| Crystal | Symmetry | Theory | Hole Fermi surface complexity factor (HSE06) | Minimum effective mass of holes over all directions at the HSE06 level [mₑ] | Largest principal hole effective mass (HSE06) [mₑ] | Minimum vertical separation between the two highest valence bands near the VBM (HSE06) [eV] | Assured valence-band Fermi surface complexity factor N_v*K* from HSE06 | Assured valence-band density of states effective mass at the HSE06 level [mₑ] |
|---|---|---|---|---|---|---|---|---|
| Cd3Te2Se | Cc | DFT-HSE06 | 1.2 | 0.42 | 0.68 | 0.04 | 1.2 | 0.63 |